Calculated properties

[transition-state theory on ωB97M-V//r2SCAN+rVV10] H-covered Si(001)-2×1, strained by −3.0% in its plane, reaction Ge2H6(g) + H* → GeH3* + GeH4(g) (exchange with a surface group; the two bonds swap partners) at a surface Si atom, 2.22 nm² cell (remark: not checked against measurements; a lower path may exist): log10 of the surface reaction rate constant in s⁻¹, starting from the adsorbed state, at 800 °C = -1.1, log10 of the surface reaction rate constant in s⁻¹, starting from the adsorbed state, at 1000 °C = 1.2
[ωB97M-V//ωB97X-D3(BJ)] gaseous Ru(PF3)3, name: tris(trifluorophosphine)ruthenium (remark: a ground state's spin is unsure): E(triplet) − E(singlet) = 0.06 eV
[PBEsol + Boltzmann transport] Si-terminated C54 TiSi2(010) under a thin melt-quenched Al2O3 layer, layer of 49 atoms per nm², mean of 2 samples, cut with its top layer 0.72 Å above the next (Ti) layer, 163 Å² surface cell, with a the shortest axis and c the longest (remark: the same calculation in r2SCAN missed its lab check on pure metals; a learned potential made the layer; the bare face reconstructs in this cell): complement of the specularity parameter, 1 - p (0 for specular scattering) = 0.822, resistivity size-effect coefficient per surface, Δρ × t, thick-film limit, average over current directions = 15.93 μΩ cm nm, resistivity increase due to surface scattering times film thickness, per surface, for thick films carrying current along [100] = 15.59 μΩ cm nm, resistivity increase due to surface scattering times film thickness, per surface, for thick films carrying current along [001] = 16.28 μΩ cm nm
[CCSD(T)//ωB97X-D3(BJ)] the gas-phase dissociative electron attachment e⁻ + WOI2 → WOI + I⁻ (remark: not checked against measurements; some of this molecule's thresholds have a large triples correction): reaction threshold energy from thermochemistry at 0 K = 0.35 eV
[ωB97M-V//ωB97X-D3(BJ)] gaseous Mo(OH)2, name: dihydroxomolybdenum: Mo 5s character of the orbital vacated on vertical ionization = 46 %, Mo 4d character of the orbital vacated on vertical ionization = 38 %, O 2p character of the orbital vacated on vertical ionization = 9 %, share of the vertical-ionization hole orbital not accounted for by the isolated atoms' occupied shells = 7 %, root-mean-square radius of the orbital emptied on vertical ionisation = 1.6 Å
[scalar-relativistic r2SCAN] free pair of neutral arsenic and lanthanum atoms, lowest-energy electronic solution found, interaction potential in units of the bare nucleus–nucleus Coulomb energy (remark: not checked against measurements; r2SCAN's free La atom has a configuration that isn't the lowest in CCSD(T)): V(r)/[Z₁Z₂e²/(4πε₀r)] at a separation of 1.8 Å = 0.000371, V(r)/[Z₁Z₂e²/(4πε₀r)] at a separation of 2 Å = -1.77e-05, V(r)/[Z₁Z₂e²/(4πε₀r)] at a separation of 2.2 Å = -0.000226
[DFT (PBEsol)] C in Fd-3m, B on C's site, charge -1: direction-independent on-site spring constant k of boron = 41.0 eV/Å²
[PBE0-D3(BJ)//ωB97X-D3(BJ)] gas-phase reaction CoCp(CO)2 + Si(CH3)(OSiH3)3 → Co(CH3)(CO)2 + Si(OSiH3)3(cyclo[CHCHCHCHCH]), second reactant: a molecular model of a methyl; surface modeled: a low-k organosilicate (remark: not checked against measurements): H(TS) − H(separated reactants) at 298 K on the triplet (S = 1) surface = 237.9 kJ mol⁻¹
[PBE0-D3(BJ)//ωB97X-D3(BJ)] gas-phase addition MoO2(acac)2 + SiH4 → MoH(O)(SiH3O)(acac)2, acac: acetylacetonate (remark: not checked against measurements): ΔH‡ (298 K, singlet path, vs. separated reactants) = 116.1 kJ mol⁻¹
[harmonic transition-state theory on RPBE//rev-vdW-DF2] the reaction CH3OH* → CH3O* + H* on Mo(110) precovered with 1.7 PhEt per nm², 1.75 nm² cell, PhEt: ethylbenzene (remark: the search may have missed a lower arrangement of the layer; the reactant is unbound in this method, so this means little): log10(k_1/s⁻¹), forward step, T = 200 °C = 10.7, log10(k_1/s⁻¹), forward step, T = 300 °C = 11.1, log10(k_1/s⁻¹), forward step, T = 400 °C = 11.3
[transition-state theory on HSE06-D3(BJ)//r2SCAN+rVV10] methylated amorphous SiO2 with 2.8 × 10¹⁴ Si-CH3/cm² and 1.4 × 10¹⁴ OH/cm² (SiOCH model), bis(diethylamino)silane adsorbed on a full inhibitor layer of (dimethylamino)trimethylsilane (bound by SiMe3(NMe2) + H* → SiC3H9* + C2H7N; 0.7 per nm²), slab cell with a surface area of 1.45 nm² (remark: not checked against measurements; one patch of a glass that a learned potential made; the slab may have a lower form; with estimated vibrations): Arrhenius parameter E_a of molecular desorption at 250 °C = 0.76 eV, log10(k_des/s⁻¹) for molecular desorption at 150 °C = 9.8, log10(k_des/s⁻¹) for molecular desorption at 250 °C = 11.6, log10(k_des/s⁻¹) for molecular desorption at 350 °C = 12.7
[PBEsol on r2SCAN+rVV10 geometries] freestanding HfO2 membrane with (100) faces and 6 cation layers, derived from the centrosymmetric Pbcn polymorph, indexed using lattice parameters 4.9, 5.7 and 5.2 Å, applied biaxial strain of +3%, nothing adsorbed (remark: not checked against measurements): surface energy γ (mean of both faces, relative to the equally strained crystal) = 1.65 J/m2, total energy minus that of the strain-free bulk P21/c structure = 710.2 meV per cation, parent-crystal energy at the film's strain, referenced to the bulk monoclinic P21/c phase at zero strain = 168.7 meV per cation, absolute difference in E_vac between the top and bottom surfaces = 0.00 eV
[detailed balance with unit sticking on RPBE//rev-vdW-DF2] NbF3 surface species on a NbSi2(10-12) slab with silicon termination (remark: the same calculation in rev-vdW-DF2 missed its lab check on binding energies; the surface itself rearranges; some starts fell apart, so it may be short-lived): log10(k_des/s⁻¹) at 200 °C = -5.8, log10(k_des/s⁻¹) at 300 °C = -1.5, log10(k_des/s⁻¹) at 400 °C = 1.4
[r2SCAN+rVV10] a free-standing (101) film of 6 cation layers cut from rutile (P42/mnm) SnO2, in-plane lattice relaxed, with areas as cut, bare (remark: not checked against measurements): surface energy γ (mean of both faces) = 1.90 J/m2, total energy minus that of the bulk rutile (P42/mnm) phase = 536.1 meV per cation, absolute difference in E_vac between the top and bottom surfaces = 0.00 eV
[ωB97M-V//r2SCAN+rVV10] pristine TiO2-terminated (001) facet of SrTiO3 in its tetragonal phase, etch step *Ti + *OH + HBr(g) → *Ti-Br + H2O(g) (HBr turning OH into H2O, with its Br going to Ti; once the site has reacted with 1 HBr), A = 1.21 nm² per surface cell (remark: not checked against measurements; the reference surface relaxed to a lower form): reaction energy ΔE = E(separated products) − E(separated reactants) = -0.21 eV, final-state energy before desorption, relative to the separated reactants = -0.99 eV, reaction energy of the product desorption step = 0.78 eV
[r2SCAN meta-GGA] a-In-Ga-O (cation ratio In:Ga = 3:1), O atom (bonded to 2 In and 1 Ga; to 3 In and 1 Ga without the defect; 2.63 Å from the defect) at an O vacancy holding one H (charge -1; as H on metal; the missing O was bonded to 2 In and 2 Ga; nearest metals Ga at 2.0 Å, In at 2.2 Å, In at 2.4 Å, Ga at 2.5 Å and Ga at 3.3 Å) (remark: such values missed their lab check; a learned potential made the glass; it may ionize in a larger cell; metals trap two of the electrons, and in HSE06 such forms are almost never as stable as charge +1; includes a lasting rearrangement of the glass): ¹⁷O quadrupolar coupling constant C_Q = -3.34 MHz, asymmetry parameter η of the electric field gradient tensor = 0.39